DFT results

Compound	Method	Remark	Reaction enthalpy at 298 K [eV]
reaction ScCp2Cl(g) + 5/2 Si2Cl6(g) → ScSi(s) + 4 SiCl4(g) + 5 C2H2(g)	ωB97M(2) with measured sublimation enthalpies and rev-vdW-DF2's formation energy of the solid	the same calculation in ωB97M-V missed its lab check	10.80